DFT results

At the r2SCAN+rVV10 level, polar o-Hf0.5Zr0.5O2 with 6.25% of the cations replaced by C (cell and ions relaxed to zero stress, single Hf15Zr15C2O64 SQS cell) shows a Z*(C), mean of 2.55 e, a Z*(Hf), mean of 5.22 e, a Z*(Zr), mean of 5.27 e and a Z*(O), mean of -2.54 e.
At the r2SCAN+rVV10 level, polar o-HfO2 with 6.25% of the cations replaced by C (cell and ions relaxed to zero stress, single Hf30C2O64 SQS cell) shows a Z*(C), mean of 2.55 e, a Z*(Hf), mean of 5.16 e and a Z*(O), mean of -2.50 e.
At the r2SCAN+rVV10 level, tetragonal (P42/nmc) ZrO2 with C on 3.12% of the cation sites (stress-free, one quasi-random Zr31CO64 cell) (remark: the cell is held, and may deform if free) shows a Z*(C), mean of 2.66 e, a Z*(Zr), mean of 5.43 e and a Z*(O), mean of -2.67 e.